Calculated properties

| formula | space group | system | method | remark | average relaxation-induced bond strain with respect to the ideal as-cut geometry [%] | max. NW cross-sectional width (nucleus to nucleus) [angstrom] |
|---|---|---|---|---|---|---|
| zirconium nitride ZrN | Fm3̄m | unsupported Ø 0.63 nm nanowire with [100] axial orientation, made, 12-atom Zr₆N₆ repeat unit | r2SCAN | - | -2.1 | 5.0 |
| intermetallic CoAl | Pm3̄m | unsupported Ø 1.27 nm nanowire with [100] axial orientation, made, 32-atom Al₁₆Co₁₆ repeat unit | PBEsol | - | -0.5 | 11.5 |
| tantalum nitride TaN | P6̄m2 | unsupported Ø 0.46 nm nanowire with [101̄0] axial orientation, made, 8-atom Ta₄N₄ repeat unit | r2SCAN | partly reconstructed from the ideal cut | -0.9 | 4.5 |
| molybdenum silicide MoSi₂ | I4/mmm | unsupported Ø 0.95 nm nanowire with [110] axial orientation, made, 24-atom Mo₈Si₁₆ repeat unit | r2SCAN | partly reconstructed from the ideal cut; magnetic here, unlike the bulk, perhaps spuriously | -0.8 | 8.5 |
| titanium nitride TiN | Fm3̄m | unsupported Ø 0.49 nm nanowire with [110] axial orientation, made, 6-atom Ti₃N₃ repeat unit | r2SCAN | magnetic here, unlike the bulk, perhaps spuriously | -5.4 | 3.3 |
| iridium silicide IrSi | Pnma | unsupported Ø 0.42 nm nanowire with [001] axial orientation, made, 6-atom Ir₃Si₃ repeat unit | r2SCAN | partly reconstructed from the ideal cut; magnetic here, unlike the bulk, perhaps spuriously | -6.3 | 3.2 |
| Cu | Fm3̄m | unsupported Ø 0.57 nm nanowire with [111] axial orientation, made, 14 atoms per period | r2SCAN | - | -2.6 | 5.1 |
| intermetallic TiAl | P4/mmm | unsupported Ø 0.6 nm nanowire with [110] axial orientation, made, indices of the four-atom cell, 5 atoms per repeat, as Al3Ti2 | r2SCAN | magnetic here, unlike the bulk, perhaps spuriously | -2.0 | 4.8 |